DFT results

Compound  Symmetry  Case  Theory  Remark  Result
Ag2 Br6 Tc1  No. 148  2D slab, number of layers: 2  HSE03  -  density of states within about 0.2 eV of the Fermi level 0.820 states/eV per atom
SrNiGe2  R-3m  -  r2SCAN  -  density of states within about 0.2 eV of the Fermi level 0.309 states/eV per atom; mean Fermi velocity 6.944 10⁵ m/s
Al2 Cu1 Mg1 Pd2 Y3  No. 38  (1 1 0) surface, 7.5 Å thick  HSEsol  -  density of states within about 0.2 eV of the Fermi level 0.487 states/eV per atom
C1 Ga1 Mo2  No. 160  (11-20) surface, 7.5 Å thick  HSE12  -  density of states within about 0.2 eV of the Fermi level 0.397 states/eV per atom
A15 Fe  Pm-3n  (001) surface, 9.4 Å film  HSE06  -  density of states within about 0.2 eV of the Fermi level 0.360 states/eV per atom; spin polarisation near the Fermi level -42.89 %; largest spin moment on one atom 3.175 μB
Bi1 Ca1 Pd1  No. 216  (1 1 0) surface, 11.8 Å thick  r2SCAN  -  density of states within about 0.2 eV of the Fermi level 0.569 states/eV per atom
Au1 In1 Zr1  No. 189  (10-10) surface, 12.4 Å thick  r2SCAN  -  density of states within about 0.2 eV of the Fermi level 0.727 states/eV per atom
Ir3 Zn1  No. 139  (1 0 0) surface, 5.7 Å thick  r²SCAN+D3(BJ)  -  density of states within about 0.2 eV of the Fermi level 1.003 states/eV per atom
P1 Pd4  No. 88  (0 0 1) surface, 8.3 Å thick  HSE06  -  density of states within about 0.2 eV of the Fermi level 0.326 states/eV per atom
In3 Pd1 Ru2 Sc3  No. 189  -  HSE06  -  density of states within about 0.2 eV of the Fermi level 0.637 states/eV per atom
ZrNiBi  F-43m  (110) surface, 8.8 Å film  r²SCAN+rVV10  -  density of states within about 0.2 eV of the Fermi level 0.474 states/eV per atom
Ca1 S2 Y1  -  (110) slab, ~11 Å slab cut parallel to {100} of the cubic parent structure, with Cd occupying the outermost Ca sites  PBEsol  -  density of states within about 0.2 eV of the Fermi level 0.321 states/eV per atom
In1 Pd1 Ti1 Zr1  No. 99  (1 1 0) surface, 8.5 Å thick  HSE06  -  density of states within about 0.2 eV of the Fermi level 0.682 states/eV per atom
Al1 Cu1 Mg2  -  (0001) slab, approximately 13 Å thick, indexed in the ordered unit cell, with Ca on the outermost Mg sites  HISS  -  density of states within about 0.2 eV of the Fermi level 0.432 states/eV per atom
Au2 La3 Si4  No. 12  -  HSE12  -  density of states within about 0.2 eV of the Fermi level 0.345 states/eV per atom
Mg1 Sc1 Zn3  No. 63  -  OFR2  -  density of states within about 0.2 eV of the Fermi level 0.528 states/eV per atom
Rh1 Ti2 W1  No. 123  (1 1 0) surface, 8.7 Å thick  HSE03  -  density of states within about 0.2 eV of the Fermi level 0.825 states/eV per atom
CoAuCuSn3  P-3m1  (10-10) surface, 3.5 Å film  r²SCAN+rVV10  -  density of states within about 0.2 eV of the Fermi level 0.614 states/eV per atom
Al2 Si2 Yb1  No. 164  (11-20) surface, 16.5 Å thick  HSE06  doubtful  density of states within about 0.2 eV of the Fermi level 0.057 states/eV per atom
Nb1 Pd8  No. 139  (1 0 0) surface, 8.2 Å thick  PBEsol  -  density of states within about 0.2 eV of the Fermi level 1.103 states/eV per atom
Rh3Ga  Pmmn  (100) surface, 4.4 Å film  PBEsol  doubtful  density of states within about 0.2 eV of the Fermi level 1.165 states/eV per atom
SrNiSi3  I4mm  (100) surface, 8.3 Å film  MGGAC  doubtful  density of states within about 0.2 eV of the Fermi level 0.381 states/eV per atom
Ga1 Pt2 Ti1  No. 194  (10-10) surface, 10.9 Å thick  r2SCAN  -  density of states within about 0.2 eV of the Fermi level 0.551 states/eV per atom
C1 Ga1 V2  No. 160  (11-20) surface, 5.8 Å thick  TM  -  density of states within about 0.2 eV of the Fermi level 0.644 states/eV per atom; spin polarisation near the Fermi level 19.54 %; largest spin moment on one atom 0.781 μB